HSE06+rVV10 on r2SCAN+rVV10 geometries run on free-standing monolayer 1H-MoS2 with a 21.8°, Mo-Mo-bonded 5-7 tilt boundary and one adsorbed Rh atom, where it lands, in a periodic sheet of 120 atoms (remark: the cell has a second, opposite boundary; the spin state depends on the k-mesh) finished: E_HOMO − E_vac (atom side) = -5.77 eV, lowest unoccupied level relative to vacuum on the atom side = -5.13 eV
r2SCAN+rVV10 run on lone Cu atom on a substrate-free pristine 1H-WS2 single layer, where it lands, in a periodic sheet of 81 atoms finished: E_HOMO − E_vac (atom side) = -4.30 eV, lowest unoccupied level relative to vacuum on the atom side = -3.98 eV
HSE06+rVV10 on r2SCAN+rVV10 geometries run on one W atom on a suspended 1H-MoS2 monolayer having a single upper-face S vacancy, with 4% biaxial tensile strain, where it lands from above, in a periodic sheet of 80 atoms finished: E_HOMO − E_vac (atom side) = -6.02 eV, lowest unoccupied level relative to vacuum on the atom side = -5.02 eV
HSE06+rVV10 on r2SCAN+rVV10 geometries run on Ni adatom on a free-standing 1H-MoSe2 monolayer with a V_Se2 column vacancy (top and bottom Se of the same column missing), where it lands, in a periodic sheet of 79 atoms finished: E_HOMO − E_vac (atom side) = -5.69 eV, lowest unoccupied level relative to vacuum on the atom side = -4.09 eV
r2SCAN+rVV10 run on free-standing defect-free H-phase WSe2 monolayer with one Ni adatom, at 4% biaxial tensile strain, where it lands, in a periodic sheet of 81 atoms finished: E_HOMO − E_vac (atom side) = -5.40 eV, lowest unoccupied level relative to vacuum on the atom side = -4.28 eV
HSE06+rVV10 on r2SCAN+rVV10 geometries run on one Ni atom on free-standing monolayer 1H-MoS2 with one S vacancy in the upper face, at 6% biaxial tension, where it lands from above, in a periodic sheet of 80 atoms finished: E_HOMO − E_vac (atom side) = -5.96 eV, lowest unoccupied level relative to vacuum on the atom side = -5.14 eV
r2SCAN+rVV10 run on one Mg atom on free-standing pristine monolayer 1H-MoTe2, where it lands, in a periodic sheet of 63 atoms finished: E_HOMO − E_vac (atom side) = -4.38 eV, lowest unoccupied level relative to vacuum on the atom side = -3.83 eV
HSE06+rVV10 on r2SCAN+rVV10 geometries run on lone W atom on a substrate-free pristine 1H-WSe2 single layer, where it lands, in a periodic sheet of 81 atoms finished: E_HOMO − E_vac (atom side) = -4.74 eV, lowest unoccupied level relative to vacuum on the atom side = -3.66 eV
r2SCAN+rVV10 run on single Ta atom on suspended single-layer 1T-PtS2 with one V_S in the top face, where it lands from above, in a periodic sheet of 47 atoms finished: E_HOMO − E_vac (atom side) = -5.73 eV, lowest unoccupied level relative to vacuum on the atom side = -5.22 eV
r2SCAN+rVV10 run on one niobium atom on free-standing monolayer 1H-MoSe2 with one molybdenum vacancy, where it lands, in a periodic sheet of 80 atoms finished: E_HOMO − E_vac (atom side) = -5.57 eV, lowest unoccupied level relative to vacuum on the atom side = -5.43 eV
HSE06+rVV10 on r2SCAN+rVV10 geometries run on one Pt atom on free-standing pristine monolayer 1H-MoS2, at 2% biaxial tension, where it lands, in a periodic sheet of 81 atoms finished: E_HOMO − E_vac (atom side) = -6.07 eV, lowest unoccupied level relative to vacuum on the atom side = -4.48 eV
HSE06+rVV10 on r2SCAN+rVV10 geometries run on lone Ir atom on a substrate-free pristine GaS single layer, where it lands, in a periodic sheet of 64 atoms finished: E_HOMO − E_vac (atom side) = -6.15 eV, lowest unoccupied level relative to vacuum on the atom side = -4.24 eV
HSE06+rVV10 on r2SCAN+rVV10 geometries run on single Zr adatom on freestanding single-layer h-BN with an B-centred tetravacancy (central B and its three neighbours removed), where it lands, in a periodic sheet of 68 atoms finished: E_HOMO − E_vac (atom side) = -4.09 eV, lowest unoccupied level relative to vacuum on the atom side = -2.30 eV
r2SCAN+rVV10 run on free-standing defect-free H-phase WSe2 monolayer with one Pd adatom, at 2% biaxial tensile strain, where it lands, in a periodic sheet of 81 atoms finished: E_HOMO − E_vac (atom side) = -5.27 eV, lowest unoccupied level relative to vacuum on the atom side = -3.88 eV
r2SCAN+rVV10 run on lone Sr atom on a substrate-free pristine 1H-MoS2 single layer, where it lands, in a periodic sheet of 81 atoms (remark: the spin state depends on the k-mesh) finished: E_HOMO − E_vac (atom side) = -3.09 eV, lowest unoccupied level relative to vacuum on the atom side = -2.89 eV
r2SCAN+rVV10 run on one tin atom on an unsupported InSe monolayer with one selenium vacancy on the upper side, where it lands from above, in a periodic sheet of 63 atoms finished: E_HOMO − E_vac (atom side) = -5.73 eV, lowest unoccupied level relative to vacuum on the atom side = -4.91 eV
r2SCAN+rVV10 run on lone Y atom on a substrate-free pristine GaS single layer, where it lands, in a periodic sheet of 64 atoms finished: E_HOMO − E_vac (atom side) = -4.03 eV, lowest unoccupied level relative to vacuum on the atom side = -3.26 eV
r2SCAN+rVV10 run on one Fe atom on free-standing monolayer 1T-HfSe2 with two Se vacancies, one in each face and as close as they can be, where it lands, in a periodic sheet of 46 atoms (remark: the spin state depends on the k-mesh) finished: E_HOMO − E_vac (atom side) = -4.94 eV, lowest unoccupied level relative to vacuum on the atom side = -4.81 eV
HSE06+rVV10 on r2SCAN+rVV10 geometries run on one gallium atom on free-standing monolayer 1H-MoS2 with one molybdenum vacancy, where it lands, in a periodic sheet of 80 atoms finished: E_HOMO − E_vac (atom side) = -6.28 eV, lowest unoccupied level relative to vacuum on the atom side = -5.17 eV
r2SCAN+rVV10 run on one Sn atom on suspended single-layer 1H-MoS2 with one O substituting for S on the upper side, where it lands from above, in a periodic sheet of 81 atoms finished: E_HOMO − E_vac (atom side) = -4.49 eV, lowest unoccupied level relative to vacuum on the atom side = -4.32 eV
HSE06+rVV10 on r2SCAN+rVV10 geometries run on one Mo atom on free-standing monolayer 1H-WSe2 with one W vacancy, where it lands from above, in a periodic sheet of 80 atoms finished: E_HOMO − E_vac (atom side) = -4.99 eV, lowest unoccupied level relative to vacuum on the atom side = -4.05 eV
r2SCAN+rVV10 run on Al adatom on free-standing h-BN monolayer containing a four-atom nanopore (one N and its three nearest neighbours) with one H attached to each of its 6 rim atoms, where it lands, in a periodic sheet of 74 atoms finished: E_HOMO − E_vac (atom side) = -3.43 eV, lowest unoccupied level relative to vacuum on the atom side = -2.27 eV
r2SCAN+rVV10 run on Cs single atom on suspended monolayer h-BN with a single V_N defect, where it lands from above, in a periodic sheet of 71 atoms finished: E_HOMO − E_vac (atom side) = -2.63 eV, lowest unoccupied level relative to vacuum on the atom side = -0.65 eV
r2SCAN+rVV10 run on single Mo adatom on freestanding single-layer h-BN with an N-centred tetravacancy (central N and its three neighbours removed), where it lands, in a periodic sheet of 68 atoms finished: E_HOMO − E_vac (atom side) = -5.74 eV, lowest unoccupied level relative to vacuum on the atom side = -5.01 eV